Po6Bi4As2Se3 (space group C2/m) was studied in rev-vdW-DF2, where its ΔE_mix vs. R-3m Po2As2Se and R-3m Po2Bi2Se equals 15.42 meV/atom.

Zr4Mo4Si3Ge (space group Pm) was studied in DFT-r2SCAN, where its calculated bandgap equals 0.00 eV.

Within DFT (LDA), a 2D sheet of ZnLiCl3 (space group Cmc21) (2 layers thick) is found to have a calculated bandgap of 4.27 eV.

Within HISS, the (100) facet of CdPb4Te5 (space group C2/m) (3.9 Å slab) is found to have an electron affinity of 4.33 eV.

Within DFT-HSE06, the (11-20) facet of WCrCN (space group P3m1) (5.6 Å slab) is found to have a calculated bandgap of 0.00 eV.

Ag2Pd (space group I4/mmm) was studied in r2SCAN+SOC, where its cell volume per atom equals 16.4 Å³ per atom.

MgZn5S3Te3 (space group P3m1) was studied in DFT-r2SCAN, where its calculated maximum gap around the Fermi energy equals 0.936 eV and its calculated energy gap between occupied and unoccupied states equals 0.936 eV.

Within DFT-HSE06, ZrNi2Ge3 (space group I4/mmm) is found to have a calculated bandgap of 0.00 eV.

Within DFT-r2SCAN, the (001) facet of Zr3As2 (space group Pnma) (10.1 Å slab) is found to have a calculated bandgap of 0.00 eV.

A 2D sheet of Sb2SeTe2 (space group C2/m) (2 layers thick) was studied in rev-vdW-DF2, where its average nearest-neighbor distance ⟨dNN⟩ equals 2.925 Å, its geometric thickness (center to center of the outermost atoms) equals 17.67 Å and its avg. interlayer spacing equals 10.07 Å.

Within DFT (LDA), neutral antisite In on the Ga sublattice (InGa) (next to 2 P and 2 Sb) in Ga2InP2Sb (space group Cm) (calculated in a cell of 36 atoms) is found to have a calculated maximum gap around the Fermi energy of 0.216 eV and a calculated energy gap between occupied and unoccupied states of 0.216 eV.

Within DFT-r2SCAN, AlGaSSe2 (space group Cc) is found to have an effective mass of electrons of 0.27 m_0.

Within DFT-PBEsol, substitutional Sn on the Mn site (SnMn) in manganese aluminum (space group Pm-3m) (substituted fraction x = 1/16) (remark: doubtful) is found to have a net μ_spin per cell of 25.39 μB.

A neutral missing In atom (VIn) in In2Ni9Sb (space group P4/mmm) (calculated in a cell of 48 atoms) was studied in DFT-PBEsol, where its electronic DOS in a window of about ±0.4 eV centered on the Fermi energy equals 1.098 states/eV per atom, its spin polarisation in the vicinity of the Fermi level equals -21.14 %, its net μ_spin per cell equals 5.892 μB and its maximum atom-resolved spin moment equals 0.399 μB.

Ga substituting for Ge in wurtzite-stannite Cu2CdGeS4 (space group Pmn21) (1 in 4) was studied in PET-OMat-S+D3(BJ) (machine-learned potential), where its substitution energy E_sub equals -0.73 eV.

Within DFT-PBEsol, the (11-20) facet of SnLiBr3 (space group R3c) (14.4 Å slab) is found to have an electron affinity of 3.72 eV.

Within DFT-PBEsol, the (001) facet of Ag3Au2 (space group Immm) (14.3 Å slab) is found to have a surface formation energy of 1.12 J/m².

Within MGGAC, the (010) facet of Ca4PBr5 (space group C2/m) (8.3 Å slab) is found to have an electron affinity of 1.92 eV.

Within DFT-PBEsol, Ca4Ag2ZnGa (space group R-3m) is found to have a cell volume per atom of 23.9 Å³ per atom.

Within HISS, the (10-11) facet of Ag2Ti (space group P6/mmm) (8.9 Å slab) is found to have an E_vac − EF of 4.14 eV.

Within DFT-r2SCAN, a neutral missing Ga atom (VGa) (site 4 of 4) in AlGa4In3Sb8 (space group Cm) (calculated in a cell of 48 atoms) is found to have a net μ_spin per cell of 0.998 μB and a maximum atom-resolved spin moment of 0.201 μB.

In4Sc4Lu3YO2 (space group Amm2) was studied in SevenNet-0 (machine-learned potential), where its bulk modulus equals 73 GPa.

Within DFT-PBEsol, the (010) surface of Ag5Cu (space group Amm2) (8.4 Å film) is found to have an electronic DOS in a window of about ±0.2 eV centered on the Fermi energy of 0.328 states/eV per atom.

Within HISS, a sheet of LaAt3 is found to have a VBM depth below vacuum of 6.35 eV.